Simulation summary

GGA-PBEsol run on amorphous SiO2 with 4.1 OH/nm², band of the C-H stretch of CH bonded to two C and Ru (5 modes per cell) at the reacting site before the step O-H* + O-Ru(C5H5)* → (O)2Ru* + CpH (earlier: RuCp2 binds at O-H and loses Cp as CpH), 1.5 nm² cell (remark: not checked against measurements; one small patch, and a learned potential made the glass; rough, from few k-points) finished: per-cell infrared absorption intensity summed over x and y in the surface plane = 2.0 km/mol